Computed values

orthorhombic Ti3Al5 (space group Pmmm, no. 47) was studied in EAM (force field), where its atomic volume equals 17.2 A^3/atom. trigonal HfTi3S7Se (space group P3m1, no. 156) (external pressure of 4.5 GPa) was studied in PBE+D3(BJ), where its unit-cell edge length a equals 3.377 Å, its cell parameter along the c axis equals 21.47 Å, its mass per unit volume equals 4.900 g/cm^3, its mean distance to the closest neighbouring atom equals 2.429 Å and its ⟨d⟩ from the Ti site to its 6 NNs equals 2.420 Å. Within DFT (PBE), a 2D sheet of BiScSTe2 is found to have a mean distance to the closest neighbouring atom of 2.854 Å, a thickness t measured between outermost atomic centres of 6.920 Å, a unit-cell edge length a of 4.154 Å and a ⟨d⟩ from the Sc site to its 3 NNs of 2.571 Å. Within MACE-MPA-0 (machine-learned potential), trigonal Ca2GeO4 (space group P-3m1, no. 164) is found to have an energy relative to the P21/c phase of 150.0 meV atom⁻¹.